DFT results

compound & case & theory & remark & quadrupole coupling C_Q of ¹⁷O [MHz] & field-gradient asymmetry η \\
\hline
amorphous In-Ga-O with In:Ga = 1:2 & O atom (bonded to 3 Ga; 3.02 Å from the defect) at an O vacancy with two H 3.5 and 4.1 Å away (charge 0; as two H on metals; the missing O was bonded to 1 In and 2 Ga; the metals nearest to the vacant site are Ga at 2.0 Å, In at 2.0 Å, Ga at 2.3 Å, In at 3.0 Å and In at 3.5 Å) & DFT-r2SCAN & such values missed their lab check; a learned potential made the glass & 5.38 & 0.22 \\
amorphous Ga-Zn-O with Ga:Zn = 5:1 & O atom (bonded to 3 Ga; 3.81 Å from the defect) at interstitial H (charge -1; as H on metal; nearest metals Ga at 1.7 Å, Ga at 1.9 Å, Ga at 2.7 Å, Ga at 3.3 Å and Ga at 3.4 Å) & DFT-r2SCAN & such values missed their lab check; a learned potential made the glass; usually not the lowest form at this charge & 5.74 & 0.67 \\